| compound | space group | case | theory | lattice constant a [Å] | lattice constant b [Å] | lattice constant c [Å] | density [g/cm³] | mean distance to the nearest neighbour [Å] | shortest distance from O to its first shell of neighbours [Å] |
|---|---|---|---|---|---|---|---|---|---|
| In2GaAlO6 | Cm | +1.5% uniaxial strain along [010] | DFT (LDA) | 11.83 | 3.180 | 5.930 | 6.330 | 1.911 | 1.812 |